Calculated properties

Q: What does PBE0-D3(BJ)//ωB97X-D3(BJ) give for an intermediate complex in the gas-phase oxidative addition reaction of CoCl2 with N2H4 yielding Co(NH2)2Cl2 (quartet, with both the old and the new bonds) (remark: not checked against measurements)?
A: The enthalpy minus the summed enthalpies of the isolated reactants, all at 298 K is -117.4 kJ/mol.

Task: estimate the r²SCAN on HSE06 geometries result for the germanium-oxygen pair (Ge_C–O_C) in diamond (C) (charge +1, spin 1/2, about Cs symmetry, nucleus: Ge with 1 O at 1.77 Å and 3 C at 1.77 to 1.78 Å, part of the defect, 2.73 Å from the atom with the most spin) (remark: the isotropic part lacks core polarization).
Answer: isotropic component of the germanium-73 hyperfine tensor 0.61 MHz and anisotropic ⁷³Ge hyperfine coupling constant b (A∥ = a + 2b) -0.31 MHz

Q: What does r2SCAN give for cubic CdS [F-43m, No. 216] ((111)[11-2] shear loading, all other σ_ij = 0)?
A: The strain along the plane normal under 42% shear is -4.1 %, the strain along the plane normal under 43.5% shear is -4.2 %, the strain along the plane normal under 45.5% shear is -4.4 % and the strain along the plane normal under 49% shear is -4.7 %.

Task: estimate the r²SCAN+rVV10//rev-vdW-DF2 result for the reaction AlH(CH3)2* → Al(CH3)2* + H* on Al/Ir-terminated IrAl(110) precovered with 2.9 PF3 per nm² (1.02 nm² cell) (remark: the same calculation in rev-vdW-DF2 missed its lab check on clean surfaces' barriers; a bond is so stretched that an adsorbate may be little more than its pieces; no saddle, as the path falls straight to the products).
Answer: maximum energy along the proposed reaction path, relative to the adsorbed reactant 0.12 eV and maximum of the proposed path's energy profile (separately adsorbed products set to zero) 0.39 eV